* orthorhombic SnTi<sub>17</sub> [Cmme], well-separated dopants: HSE06 hybrid DFT (remark: doubtful: it includes the strain energy of another functional's geometry) interaction energy of the pair (negative for attraction) 0.081 eV
* Nb6NiCu [I4/mmm], neutral Nb vacancy (next to 2 Cu, 10 Nb and 2 Ni), 32-atom cell: r2SCAN meta-GGA density of states within about 0.4 eV of the Fermi level 0.929 states/eV per atom